Simulation summary

We ran r2SCAN on Mn3MoN4 [Amm2] and found that its largest site-resolved magnetic moment is 3.70 μ_B, its net magnetization is 0.00 T, its magnitude of the spin polarisation of the Fermi-level density of states is 0.00 % and its energy change from FM to the most stable non-FM ordering is -144 meV per magnetic atom.